[DFT (PBEsol)] MgO, magnesium-site chromium (Cr_Mg), neutral, 4 unpaired electrons (remark: sensitive to a small gap between the defect's levels): on-site force constant of Cr (softest direction) = 11.7 eV/Å², on-site force constant of Cr (intermediate direction) = 13.4 eV/Å², on-site force constant of Cr (stiffest direction) = 14.2 eV/Å²